| Crystal | Space group | System | Method | Remark | Result | experiment |
|---|---|---|---|---|---|---|
| D022 Al3Ta | - | tungsten substitutional on tantalum, 1 of 9 replaced | HSE06 hybrid DFT | doubtful: it includes the strain energy of another functional's geometry | substitution energy E_sub 0.95 eV | - |
| strontium nickel germanide (SrNiGe2) | Cmmm | (100) face, film thickness 6.2 Å | WC | - | E_vac − EF 3.38 eV | - |
| thallium lead selenide (Tl2Pb2Se3) | C2/m | - | r²SCAN+SOC | doubtful: it includes the strain energy of another functional's geometry | enthalpy of formation -0.47 eV per atom | - |
| Sr3GeO5 | P-43m | bismuth substitutional on germanium, 1 of 4 replaced | DFT-LDA | - | total spin moment per cell 0.999 μ_B; largest local spin magnetic moment μ_spin 0.150 μ_B | - |
| vanadium niobium tantalum carbide (VNb2TaC4) | P4/mmm | tungsten substitutional on niobium, 1 of 8 replaced | DFT (PBEsol) | - | substitution energy E_sub 1.32 eV | - |
| WNbTaHfC4 | Cm | - | rVV10 | doubtful: it includes the strain energy of another functional's geometry | formation energy referenced to the Cm phases of HfNb2WC4 and HfTa2WC4 -1.535 meV atom⁻¹ | - |
| PbBiVO5 | P-1 | - | LDA+U | - | calculated largest spacing between adjacent energy levels near the Fermi level 3.042 eV; calculated ε(lowest unoccupied) − ε(highest occupied) 3.042 eV | - |
| silver gallium sulfide (AgGaS2) | Pmn2_1 | - | DFT (PBEsol) | - | calculated energy band gap 0.00 eV | AgGaS2 (I-42d): band gap 2.75 eV (298 K) |
| In4N3As(11-20) | P3m1 | film thickness 7.3 Å | HISS | - | valence band maximum below the vacuum level 5.30 eV | - |
| In4SSe2Te3 | Cm | bismuth substitutional on tellurium (site 1 of 3), 1 of 9 replaced | rVV10 | - | lattice constant a 7.278 angstrom; cell length b 4.082 angstrom; unit cell dimension c 20.01 angstrom; average bond length at the dopant site (6 nearest neighbors) 3.215 angstrom; ΔV_atom/V_atom -1.539 % | - |
| palladium telluride (PdTe) | - | thin (11-20)-oriented layer, t ≈ 10 Å, outermost Pd atoms replaced with Pt | DFT-LDA | - | E_vac − EF 4.96 eV | - |
| La3YGa4 intermetallic | P4/mmm | neutral carbon at an interstitial site, calculated in a cell of 32 atoms | r2SCAN meta-GGA | - | largest atomic shift in the host crystal 0.080 angstrom | - |